Ti at the (10-11)[1-210] symmetric tilt boundary in hexagonal close-packed Ru, sitting substitutionally on Ru positions, solute excess counted as 7.6 solute atoms per nm² by PBEsol + Landauer transport (remark: the same calculation in r2SCAN missed its lab check on pure metals' clean boundaries; may not be converged) => specific resistance added to the clean boundary's 0.459 fΩ m², specific resistance 0.743 fΩ m², mean electron reflection probability 54.6 %, Landauer conductance per area 0.7346 ×10¹⁵ S/m²
gas-phase reaction V(O)Et3 → V(O)HEt2 + C2H4 by r2SCAN-D4//PBE0-D3(BJ) (remark: not checked against measurements) => reaction enthalpy at 298 K 127.9 kJ/mol
amorphous In-Ga-Zn oxide (In:Ga:Zn = 3:2:1), O atom (bonded to 3 In and 1 Ga; 3.86 Å from the defect) at an O vacancy (charge +2; the missing O was bonded to 4 In; nearest metals In at 2.4 Å, In at 2.6 Å, In at 2.6 Å, In at 2.7 Å and Ga at 3.8 Å) by HSE06 on r2SCAN geometries (remark: such values missed their lab check; a learned potential made the glass) => quadrupole coupling C_Q of ¹⁷O -2.84 MHz
Si(110) slab with H atoms on the remaining surface sites, band of the bend of GeH bonded to three Si (2 modes per cell) at the reacting site before the step Cl* + H* → HCl(g) (at two bonded surface atoms (Si-Cl and Ge-H)), A_cell = 1.3 nm² by DFT-PBEsol (remark: not checked against measurements) => infrared intensity (per cell, field normal to the surface) 1.0 km/mol
H-covered 4H-SiC(0001), reaction CH3(g) + H* → CH4(g) (abstraction by a radical) at a surface Si atom, 0.98 nm² cell by ωB97M-V//r2SCAN+rVV10 (remark: not checked against measurements) => adsorption energy before reaction (negative if bound) -0.10 eV, reaction energy (from the separated reactants to the separated products) -0.70 eV, reaction energy (from the separated reactants to the adsorbed products, before desorption) -0.80 eV, desorption energy of the gaseous product 0.10 eV
gaseous Zr(OEt)2, name: diethoxozirconium by B2GP-PLYP-D3(BJ)//ωB97X-D3(BJ) (remark: a ground state's spin is unsure) => electronic energy of the triplet relative to the singlet 0.03 eV
CH3NC* dissociation to CH2NC* + H* at the (111) surface of molybdenum by r2SCAN+rVV10//rev-vdW-DF2 (remark: not checked against measurements) => reaction energy (each species adsorbed separately) -0.15 eV
neutral O atom interacting with a neutral Ar atom in vacuum, lowest state found, head-on (180° c.m. scattering), c.m. energies by scalar-relativistic r2SCAN (remark: not checked against measurements) => distance of closest approach (at 1 eV) 1.955 Å, distance of closest approach (at 3 eV) 1.402 Å, distance of closest approach (at 10 eV) 1.151 Å, distance of closest approach (at 30 eV) 0.955 Å, distance of closest approach (at 100 eV) 0.747 Å, distance of closest approach (at 300 eV) 0.554 Å
5-atom Pt nucleus on Pt(111) (homoepitaxy), lowest-energy isomer identified, without surface reaction by DFT-PBEsol (remark: the same calculation in r2SCAN+rVV10 missed its lab check) => binding energy per atom against isolated adatoms (positive if bound) 0.58 eV, energy to detach one atom as an isolated adatom 1.05 eV, energy per atom relative to the bulk metal 0.84 eV, energy to split into adsorbed clusters of 3 and 2 atoms 1.20 eV
the gas-phase dissociative ionization e⁻ + Me2CO → CH3C(O)CH2⁺ (rearranged) + H + 2 e⁻, parent molecule: acetone by CCSD(T)//ωB97X-D3(BJ) => thermochemical threshold energy at 0 K 10.84 eV
bare Cu(111), surface Cu atom (bonded to 9 Cu, and to Ge of the adsorbate; 0.1 Å below the adsorbate-free surface's top heavy atom) beside reacted GeBr4 (split into Br2Ge (on Cu) and 2 × Br (on Cu)), coverage 1.14 per nm² by PBEsol ΔSCF on r2SCAN+rVV10 geometries (remark: its lab check passed, but had no case like this; other products may be lower) => core-level Cu 2p3/2 binding energy (from the Fermi level, calibrated to one measured line) 933.12 eV, core-level Cu 2p3/2 binding-energy shift (relative to the substrate's own line) 0.31 eV
the reaction CH3NH2* → CH2NH2* + H* on Si-terminated NiSi2(111) by rev-vdW-DF2 (remark: not checked against measurements) => reaction energy (each species adsorbed separately) 0.32 eV
SiHCl3* → SiCl3* + H* on O-precovered, Si-terminated tetragonal MoSi2(112) (12.1 O/nm²), lateral cell area: 1.24 nm² by harmonic transition-state theory on optB88-vdW//rev-vdW-DF2 (remark: the same calculation in rev-vdW-DF2 missed its lab check on clean surfaces' barriers; the surface itself rearranges; the layer rearranges into a lower form than its reference; the layer has a lower arrangement that the search missed; may include a further rebuilding of the surface; only an estimate, as no saddle converged) => log10 of the backward rate constant in s⁻¹ (300 °C, per site at unit coverages) 1.9
12.5 cat.% Al + 6.25 cat.% Ce co-doped tetragonal HfO2 (P42/nmc) with compensating O vacancies on 3.12% of O sites, stress-free, Hf26Al4Ce2O62 SQS supercell, one configuration by DFT-HSE06 (remark: not checked against measurements; the tetragonal cell is distorted, and is tetragonal only on average) => mean optical permittivity 4.27
Pbcn-phase HfO2 supercell with substitutional doping of 6.25 Nb per 100 cations and 3.12 N per 100 anions, stress-free, Hf30Nb2O62N2 SQS supercell, one configuration by r2SCAN+rVV10 => volume per cation site 36.33 Å³
rock salt zirconium mononitride (space group Fm-3m), Mg dopant on a Zr site by RPBE (remark: not checked against measurements) => relaxation volume -2.5 Å³, slope of the formation energy with tensile biaxial strain in the (001) plane 57 meV/%, slope of the formation energy with tensile strain under uniaxial stress along [100] 24 meV/%
Zr substituting for Al at the Σ9 (221)[1-10] symmetric tilt grain boundary in CsCl-type NiAl, GB coverage of one Zr atom per 0.25 nm², uniaxial strain along the GB normal at 0 K with no lateral strain, 56-site bicrystal supercell, shortest dimension 4.0 Å, 14 Å between GBs, zero strain at the solute-free bicrystal length, positive in tension by RPBE (remark: a lower structure of the boundary may exist) => normal stress (at 18% strain) 17.0 GPa, normal stress (at 21% strain) 17.9 GPa, normal stress (at 24% strain) 18.5 GPa, normal stress (at 25.5% strain) 18.7 GPa
amorphous InZnO_x (In/Zn = 5/1), Zn atom (bonded to 4 O; 3.63 Å from the defect) at an O vacancy (charge +2; the missing O was bonded to 4 In and 1 Zn; nearest metals Zn at 2.2 Å, In at 2.5 Å, In at 2.6 Å, In at 2.7 Å and In at 2.8 Å) by DFT-r2SCAN (remark: such values missed their lab check; a learned potential made the glass) => quadrupole coupling C_Q of ⁶⁷Zn -18.1 MHz, field-gradient asymmetry η 0.39
a Ga dangling bond (backed by two As and one O) near the interface of Al2O3 on Ga-terminated GaAs(001), 0.5 Å into the GaAs from interface 2, the lower cation-terminated (001) face of GaAs against Al2O3, total charge 0, reaction: Ga• + HF → Ga-F + H by LC-ωPBE (remark: one path at one site in one model; the released atom ends up bonded, not free; not checked against measurements) => forward barrier 0.12 eV, reverse barrier 1.19 eV, reaction energy (final less initial state) -1.07 eV
gaseous InHCl2⁺, doublet, cation of: dichlorohydridoindium by ωB97X-D3(BJ) => Hirshfeld charge on the In atom 0.86 e, Hirshfeld charge on the H atom 0.01 e, Hirshfeld charge on each Cl atom 0.07 e, Hirshfeld spin population on the In atom 0.01, Hirshfeld spin population on the H atom 0.00, Hirshfeld spin population on each Cl atom 0.50
decomposition CH3NH2* → CH2NH2* + H* over Si-terminated PtSi(011), indexed with b < a < c by harmonic transition-state theory on r2SCAN+rVV10//rev-vdW-DF2 (remark: the same calculation in rev-vdW-DF2 missed its lab check on barriers; the barrier may be too low, as DFT didn't follow the whole path; a much lower path may exist) => log10 of the forward rate constant in s⁻¹ (200 °C) -3.2, log10 of the forward rate constant in s⁻¹ (300 °C) -0.3, log10 of the forward rate constant in s⁻¹ (400 °C) 1.8, log10 of the backward rate constant in s⁻¹ (300 °C, per site at unit coverages) -1.4, log10 of the reaction probability per collision from the gas (300 °C) -2.4
O2_i molecule in a-In-Ga-Zn-O at an In:Ga:Zn atomic ratio of 1:1:2, site bordering a void, geometry at charge 0: spin-triplet O2, both O atoms without metal bonds by HSE06 (relaxed in HSE06) (remark: a learned potential made the glass; not checked against measurements, and a related check on crystals missed; one site in one model; includes a lasting rearrangement of the glass) => effective correlation energy U -0.38 eV
an isolated pair of neutral B and W atoms, lowest electronic state found, relative to the separate atoms by scalar-relativistic CCSD(T) (remark: not checked against measurements; lacks spin-orbit coupling, which matters here) => interaction energy (0.7 Å apart) 188.6 eV, interaction energy (0.8 Å apart) 111.1 eV, interaction energy (0.9 Å apart) 66.01 eV, interaction energy (1 Å apart) 39.56 eV, interaction energy (1.1 Å apart) 23.36 eV, interaction energy (1.2 Å apart) 13.53 eV
the aqueous oxidation of the Si-Si bond of Si(SiH3)2(OH)-SiH3 (a cluster model of silicon) by H2O2, 6 further explicit waters, etchant at 1 mol/L, multistep oxidation by B3LYP-D4/C-PCM (remark: this method missed its lab check) => Gibbs energy rise at 25 °C (between the two points that set ωB97M-V's barrier) 84.7 kJ/mol